Computed values

1. Cu$_2$ScCaGe$_2$(11-20) slab [No. 164], film thickness 4.2 Å: HSE03 workfunction 3.71 eV
2. CaBa$_5$, (10-10)-oriented film, thickness ≈ 13 Å, indexed as {11-20} in the underlying hexagonal cell: SOGGA (remark: doubtful: the cells may differ in a second way, such as a distortion that only some of them made, so their differences needn't come from the stated change) near-Fermi-level density of states (DOS, window half-width ≈ 0.2 eV) 1.579 states/eV per atom